Simulation summary

| Compound | Symmetry | System | Method | Calculated band gap [eV] |
|---|---|---|---|---|
| ordered Sn₀.₁Si₀.₄Ge₀.₅ | I-4 | +1% uniaxial strain along [001] | GW (G0W0 from PBE) | 0.85 |